Within r²SCAN, tetragonal Ta8NiPd (P4/mmm) is found to have a shear modulus G of 58 GPa and a modulus of elasticity in tension of 159 GPa.
orthorhombic KNd2CuS4 (Cmcm) was studied in r²SCAN, where its shear modulus G equals 30 GPa and its modulus of elasticity in tension equals 75 GPa.
Within r2SCAN+rVV10, cubic Ag3VTe4 (P-43m) is found to have a shear modulus G of 8 GPa and a modulus of elasticity in tension of 22 GPa.
Within r2SCAN+rVV10, spinel MgSc2Se4 (Fd-3m) is found to have a shear modulus G of 23 GPa and a modulus of elasticity in tension of 61 GPa.
Experiment gives As2Se3 (amorphous) a shear modulus of 7 GPa. Experiment gives As2Se3 (amorphous, glass) a Young's modulus of 18.3 GPa. Within r2SCAN+D4, monoclinic As2Se3 (P2_1/c) is found to have a shear modulus G of 6 GPa and a modulus of elasticity in tension of 16 GPa.
orthorhombic Na5AuO3 (Ibam) was studied in r²SCAN, where its shear modulus G equals 30 GPa and its modulus of elasticity in tension equals 76 GPa.
Han purple (BaCuSi2O6) (I4/mmm) was studied in r2SCAN+U, where its shear modulus G equals 31 GPa and its modulus of elasticity in tension equals 84 GPa.
tetragonal Fe15Co12Cu2Ga3 (P4/mmm) was studied in r²SCAN, where its shear modulus G equals 95 GPa and its modulus of elasticity in tension equals 245 GPa.
Sc2As (Ccce) was studied in r²SCAN, where its shear modulus G equals 51 GPa and its modulus of elasticity in tension equals 127 GPa.
Within r²SCAN, orthorhombic CaTa2O6 (Pmc2_1) is found to have a shear modulus G of 81 GPa and a modulus of elasticity in tension of 202 GPa.
Within r²SCAN, rhombohedral Ge2MoN4 (R3m) is found to have a shear modulus G of 62 GPa and a modulus of elasticity in tension of 151 GPa.
orthorhombic WNiBe (Ama2) was studied in r²SCAN, where its shear modulus G equals 146 GPa and its modulus of elasticity in tension equals 370 GPa.
triclinic AuZn16Sn8Si8P31 (P1) was studied in r²SCAN, where its shear modulus G equals 45 GPa and its modulus of elasticity in tension equals 114 GPa.
tetragonal NdSc4BiSb4 (I4/m) was studied in r²SCAN, where its shear modulus G equals 37 GPa and its modulus of elasticity in tension equals 94 GPa.
Within r2SCAN+rVV10, monoclinic CsAc3SbAsTe2 (P2/m) is found to have a shear modulus G of 22 GPa and a modulus of elasticity in tension of 56 GPa.
Within r²SCAN, orthorhombic Ca4La6IrPd39Al10 (Pmm2) is found to have a shear modulus G of 50 GPa and a modulus of elasticity in tension of 133 GPa.